DFT results

Compound; Space group; Case; experiment; Functional; Remark; Result
Bi1 Sb1 Te3; #11; -; -; PET-OMAD-S+D3(BJ) (machine-learned potential); -; E_form -0.17 eV atom⁻¹
Cr1 Hf1 N2 W2; #99; (1 1 0) surface, 4.3 Å thick; -; DFT (LDA); doubtful; γ_surf 2.42 J/m^2
alpha-trititanium pentaoxide; -; (0 0 1) surface, 9.7 Å thick; -; DFT (LDA); -; electronic density of states near the Fermi level (within about 0.2 eV) 0.464 states/eV per atom
antifluorite dirubidium selenide; -; (1 1 0) surface, 11.5 Å thick; -; PBE0@PBE; -; theoretical lowest direct bandgap 3.142 eV
Al2 As1 Ga1 In1 P3; #46; -; -; DFT-PBE; -; E_form -0.43 eV atom⁻¹
β-cobalt metal; -; -; saturation moment per atom = 1.7 μB (close-packed cubic); MS2; -; total magnetic moment per atom 1.74 μ_B/atom
Al2 As4 In3 Sb1; #1; Pb incorporated on the In sublattice (site 1 of 3), sublattice concentration 1/9; -; LAK; doubtful: it includes the strain energy of another functional's geometry; ΔE_sub 1.50 eV
wurtzite ZnSe; P63mc; (11-20) surface, 11.9 Å film; ZnSe (F-43m): surface energy = 0.6 J/m² ((110) face, fracture energy, fracture experiments); MACE-MPA-0 (machine-learned potential); -; γ_surf 0.28 J/m^2